First-principles data

NH2/NH-terminated a-Si3N4 (4.3 NH2 nm⁻², 4.3 NH nm⁻²), surface N atom (bonded to 3 H and Si; donating an H bond to N; 0.8 Å below the adsorbate-free surface's top heavy atom) beside intact adsorbed SiCl4, coverage 0.86 per nm²; r²SCAN ΔSCF on r²SCAN+rVV10 geometries (remark: its lab check passed, but had no case like this; one small patch, and a learned potential made the glass; the surface is metastable, as it has a lower form; a bond of the surface opens); core-level N 1s binding energy (from the vacuum level of the adsorbate-free surface, calibrated to one measured line): 404.31 eV; core-level N 1s binding-energy shift (relative to the substrate's own line): 3.29 eV; initial-state part of the N 1s shift (relative to the substrate's own line): 2.41 eV; final-state (screening) part of the N 1s shift (relative to the substrate's own line): 0.88 eV
α-cristobalite SiO2(101) surface with 4.9 single silanol groups per nm², N atom (in a molecule with no bond to the surface; bonded to 3 H; accepting an H bond from O, donating an H bond to O) of intact adsorbed NH3, coverage 0.61 per nm²; r²SCAN ΔSCF on r²SCAN+rVV10 geometries (remark: its lab check passed, but had no case like this); core-level N 1s binding energy (from the vacuum level of the adsorbate-free surface, calibrated to one measured line): 405.84 eV